DFT-PBEsol run on Na6SbBi in P-6m2, (11-20) facet, 10.7 Å thick layer finished: ionization potential = 3.45 eV
optB88-vdW run on MoPtS3Se in Pm, nanosheet, 1L nanosheet (remark: doubtful) finished: ionization potential = 5.82 eV
DFT (r2SCAN) run on SrAlSnH in P3m1, (11-20) surface, 4.5 Å film finished: ionization potential = 3.85 eV
DFT (LDA) run on CSi3 in P3m1, (11-20) facet, 8.4 Å thick layer finished: ionization potential = 4.81 eV